Simulation summary

* Sc/F co-substituted polar orthorhombic Hf$_{0.5}$Zr$_{0.5}$O$_{2}$, Sc at 6.25% of the cation sublattice and F at 3.12% of the anion sublattice, σ = 0, single SQS configuration, Hf$_{15}$Zr$_{15}$Sc$_{2}$O$_{62}$F$_{2}$: hybrid DFT (HSE06) (remark: not checked against measurements) average ion-clamped dielectric constant ε$_{∞}$ 4.47
* tetragonal (P42/nmc) ZrO$_{2}$ co-doped with 6.25 at.% Y and 6.25 at.% Nb (cation basis), epitaxially strained to the (001) plane of the polar phase at -2% biaxial strain, in its own lowest-energy orientation, single Zr$_{28}$Y$_{2}$Nb$_{2}$O$_{64}$ SQS: r²SCAN+rVV10 (remark: not checked against measurements) average ion-clamped dielectric constant ε$_{∞}$ 5.11
* Hf$_{0.5}$Zr$_{0.5}$O$_{2}$ in the tetragonal P42/nmc structure with Sc replacing 12.5% of the cations, charge-balanced by vacancies on 3.12% of the O sites, epitaxially strained to the (001) plane of the polar phase at -2% biaxial strain, in its own lowest-energy orientation, single Hf$_{14}$Zr$_{14}$Sc$_{4}$O$_{62}$ SQS: DFT (PBEsol) (remark: not checked against measurements) average ion-clamped dielectric constant ε$_{∞}$ 5.31
* HfO$_{2}$ in the tetragonal P42/nmc structure with Sc replacing 6.25% of the cations, charge-balanced by vacancies on 1.56% of the O sites, epitaxially strained to the (111) plane of the polar phase at 0% biaxial strain, in its own lowest-energy orientation, single Hf$_{30}$Sc$_{2}$O$_{63}$ SQS: r²SCAN+rVV10 (remark: not checked against measurements; the tetragonal cell is distorted, and is tetragonal only on average) average ion-clamped dielectric constant ε$_{∞}$ 4.70
* La,Gd-codoped m-HfO$_{2}$ (P21/c), 6.25% La and 6.25% Gd per cation site, compensating V_O on 3.12% of O sites, σ = 0, single SQS configuration, Hf$_{28}$La$_{2}$Gd$_{2}$O$_{62}$: DFT (r2SCAN) (remark: not checked against measurements) average ion-clamped dielectric constant ε$_{∞}$ 4.50
* monoclinic (P21/c) HfO2 with Ce on 12.5% of the cation sites, stress-free, one quasi-random Hf28Ce4O64 cell: DFT (r2SCAN) (remark: not checked against measurements) average ion-clamped dielectric constant ε$_{∞}$ 4.80
* tetragonal (P42/nmc) ZrO$_{2}$ co-doped with 6.25 at.% In and 6.25 at.% Nb (cation basis), σ = 0, single SQS configuration, Zr$_{28}$In$_{2}$Nb$_{2}$O$_{64}$: hybrid DFT (HSE06) (remark: not checked against measurements) average ion-clamped dielectric constant ε$_{∞}$ 4.74
* HfO$_{2}$ in the tetragonal P42/nmc structure with Cr replacing 6.25% of the cations, charge-balanced by vacancies on 1.56% of the O sites, σ = 0, single SQS configuration, Hf$_{30}$Cr$_{2}$O$_{63}$: r²SCAN+rVV10 (remark: not checked against measurements; the tetragonal cell is distorted, and is tetragonal only on average) average ion-clamped dielectric constant ε$_{∞}$ 4.71
* Pca2_1 ZrO$_{2}$:(Y,Gd) with 6.25% Y and 6.25% Gd on the cation sublattice and 3.12% charge-compensating V_O on the O sublattice, σ = 0, single SQS configuration, Zr$_{28}$Y$_{2}$Gd$_{2}$O$_{62}$: hybrid DFT (HSE06) (remark: not checked against measurements; a more distorted form of the stress-free polar phase is lower) average ion-clamped dielectric constant ε$_{∞}$ 4.51
* polar orthorhombic (Pca21) Hf0.5Zr0.5O2 with Se on 3.12% of the anion sites, σ = 0, single SQS configuration, Hf$_{16}$Zr$_{16}$O$_{62}$Se$_{2}$: hybrid DFT (HSE06) (remark: not checked against measurements) average ion-clamped dielectric constant ε$_{∞}$ 4.83
* Pca2₁ ZrO$_{2}$ with Y on 12.5% and W on 6.25% of the cation sites, σ = 0, single SQS configuration, Zr$_{26}$Y$_{4}$W$_{2}$O$_{64}$: DFT-LDA (remark: not checked against measurements) average ion-clamped dielectric constant ε$_{∞}$ 5.51
* La,Y-codoped m-ZrO$_{2}$ (P21/c), 3.12% La and 3.12% Y per cation site, compensating V_O on 1.56% of O sites, σ = 0, single SQS configuration, Zr$_{30}$LaYO$_{63}$: r²SCAN+rVV10 (remark: not checked against measurements) average ion-clamped dielectric constant ε$_{∞}$ 4.84